First-principles data

Within G0W0@r²SCAN, CaMg2F6 (No. 12) is found to have a calculated lowest direct energy gap at the G0W0 level including spin–orbit interaction of 12.18 eV and a calculated ΔE_g (direct minus fundamental, SOC-corrected G0W0) of 0.02 eV.